PBEsol at r2SCAN's lattice gives a F interstitial defect in wurtzite GaN (C1 geometry, q = +1) a d(F–N) at the defect of 1.513 Å. r2SCAN+rVV10 gives an F atom (bonded to N; one of 3 alike) of intact adsorbed NF3 on bare NiSi (010) substrate (Pnma axes, b < a, c) (θ = 0.89 nm⁻²) (remark: the thin slab distorts; the surface is metastable, as it has a lower form; at best metastable, as a reacted form is lower) a length of the F–N bond of 1.39 Å and a height h above the top non-H atom of the adsorbate-free slab of 3.0 Å. r2SCAN+rVV10 gives a surface F atom (bonded to N of the adsorbate; 1.5 Å above the adsorbate-free surface's top heavy atom) beside reacted NH (turned into FHN (with F from the slab, on Al)) on fluorine-terminated alpha-Al2O3(0001) with 15.3 bridging fluorine atoms per square nanometer (θ = 0.73 nm⁻²) (remark: other products may be lower) a F(surface)-N(adsorbate) bond distance of 1.42 Å.